Calculated properties

[DFT-PBEsol] In2GaAl3P6 (No. 157): hole eff. mass (directional harmonic avg.) = 0.302 m_0, Hill shear modulus = 40.42 GPa, E_Hill = 103.7 GPa, elastic stiffness coefficient c11 = 138.5 GPa, elastic stiffness coefficient c12 = 56.18 GPa
[MACE-MPA-0 (machine-learned potential)] GeSn2C3 (No. 156): min. optical phonon freq. at Γ (imag. as negative) = 49.28 cm^-1
[GFN1-xTB (tight binding)] B2NAs (Pmn21): atomic volume = 9.5 A^3/atom
[DFT-PBEsol] ZrTiO4 (Pc) (remark: doubtful: two programs disagree under PBEsol): ΔEf = -3.31 eV/atom; vs experimental value: ZrTiO4 (Pbcn): formation enthalpy = -2024.1 kJ/mol (298 K)
[PET-OMat-S (machine-learned potential)] CuIrS2 (No. 11): atomic volume = 18.7 A^3/atom
[HSE06+BSE] Li3MoO3F3 (No. 146): exciton binding energy (lowest direct state) = 2.973 eV, optical gap (lowest bright exciton) = 4.091 eV, refractive index n at 589 nm with electron-hole interaction = 1.800
[DFT-PBEsol] Al2Te4Se (No. 87): vt (polycrystal) = 1.965 km s⁻¹, Debye temperature ΘD from the average sound velocity = 209.4 K
[TM] SrSn2Te3 (P-3m1): ΔEf = -0.76 eV/atom
[DFT-HSE06] YRh3Sn2 (No. 183): ΔEf = -0.91 eV/atom
[MACE-MPA-0 (machine-learned potential)] Y2NiCu (Amm2): Hill shear modulus = 25.66 GPa, E_Hill = 68.41 GPa, νH = 0.333, longitudinal sound speed in the polycrystalline material = 4.160 km s⁻¹, vt (polycrystal) = 2.082 km s⁻¹, Debye temperature ΘD from the average sound velocity = 251.8 K
[PET-OMat-S (machine-learned potential)] Mo3Cu2Al3 (No. 156): atomic volume = 15.6 A^3/atom
[DFT-r2SCAN] Li6Cl2IBr3 (No. 1): atomic volume = 24.6 A^3/atom